Simulation summary

crystal & space group & functional & excess enthalpy over a mechanical mixture of P4/mmm Mn$_{2}$GaSi and P4/mmm Mn$_{2}$SnSi [meV/atom] & Poisson's ratio from the Hill-averaged bulk and shear moduli & polycrystalline longitudinal sound velocity [km s⁻¹] & polycrystalline transverse sound velocity [km s⁻¹] & θ$_{D}$^el [K] \\
\hline
Ga$_{2}$Mn$_{6}$Si$_{3}$Sn & Cmmm & GGA-PBEsol & 3.654 & 0.373 & 5.430 & 2.445 & 355.0 \\